First-principles data

r2SCAN gives Ni_i in amorphous ZnSnO₃ (q = +2, mean over supercells) (remark: not checked against measurements; a learned potential made the glass; a lower path may be missing) a barrier for 10 Å migration out of its deepest site of 1.92 eV.
r2SCAN+rVV10 on r2SCAN geometries predicts that an extra Mo atom in amorphous Y2O3 (charge 0, mean over cells) (remark: not checked against measurements; a learned potential made the glass; charge or spin leaves the guest in some cells; a saddle is unconfirmed; may be too low, as a lower state was found; a lower path may be missing) has a barrier for 10 Å migration out of its deepest site of 4.40 eV.